## Sn2Co4CaGe4 (space group I-42m, no. 121)
DFT (r2SCAN) results
E_f: -0.19 eV atom⁻¹

## RhNiLaB2C (space group I-4m2, no. 119)
DFT (r2SCAN) results
E_f: -0.60 eV atom⁻¹

## AlTa3(PO4)6 (space group R3)
DFT (r2SCAN) results
E_f: -2.74 eV atom⁻¹

## Y3Te2S (space group P-3m1, no. 164)
r²SCAN+rVV10 results
spectral reflectance R(λ) at 450 nm: 18 %
spectral reflectance R(λ) at 550 nm: 29 %
spectral reflectance R(λ) at 633 nm: 47 %
spectral reflectance R(λ) at 650 nm: 50 %